Task: estimate the PBEsol on rescaled r²SCAN geometries result for one N atom captured by the Nb monovacancy in NbC (Fm-3m) (N with 5 Nb in its coordination shell, host C pushed out of the lattice sites, energy to create the vacancy included, N supplied by N2 gas, Nb removed to a pure Nb reservoir) (remark: not checked against measurements; the defect's cell may have distorted, which slightly raises its energy).
Answer: solution energy (without zero-point energy) 4.47 eV and solution energy (with zero-point energy from r2SCAN) 4.48 eV

Q: What does RPBE on r²SCAN geometries give for substitutional Ga on the Ti site in AlTi2N (P63/mmc) (remark: not checked against measurements)?
A: The solution energy (against bulk Ga and bulk Ti) is 3.01 eV.

Q: What does optB86b-vdW on r²SCAN geometries give for interstitial Ti in RhSi (Pnma) (remark: not checked against measurements)?
A: The solution energy (against bulk Ti) is 2.52 eV.